Computed values

crystal	space group	functional	wavenumber of the lowest-lying optical phonon at the Brillouin zone centre (negative if imaginary) [cm^-1]
Br<sub>2</sub>CY<sub>2</sub>	R-3m, #166	PET-MAD-S 1.6+D3(BJ) (machine-learned potential)	80.81